| Formula | Symmetry | Case | Theory | Remark | Formation energy per atom [eV/atom] |
|---|---|---|---|---|---|
| copper cadmium germanium selenide (Cu2CdGeSe4) | Aem2, #39 | - | SevenNet-l3i5 (machine-learned potential) | - | -0.33 |
| Zr4NiCu | I422, #97 | - | LDA | doubtful: it includes the strain energy of another functional's geometry | -0.23 |
| Mg3GeS2Se2 | Cmmm | - | r2SCAN | - | -1.16 |
| tetragonal BaCoS2 | P4/nmm | - | WC | doubtful: it includes the strain energy of another functional's geometry | -1.29 |
| SrFeBi2O6 | R3, #146 | - | PBEsol | - | -1.51 |
| Ti2MoSe2Te4 | P3m1 | - | HSE06 | doubtful: it includes the strain energy of another functional's geometry | -0.70 |
| Mo2IrGe2 | P4/mbm, #127 | - | r2SCAN | - | 0.06 |
| zinc tin trioxide (ZnSnO3) | R32, #155 | - | LDA | doubtful: it includes the strain energy of another functional's geometry | -1.84 |
| Li2CaMgCl6 | R3, #146 | - | PBEsol | - | -2.04 |
| TaNb2SiC4 | P3m1, #156 | P3m1 site ordering, fraction of unlike pairs = 30% | SevenNet-l3i5 (machine-learned potential) | - | 0.04 |
| ScNbP2 | P4/mmm | - | RPA@r²SCAN | - | -1.12 |
| Zr8CuNiGa2 | P422, #89 | - | PBEsol | - | -0.35 |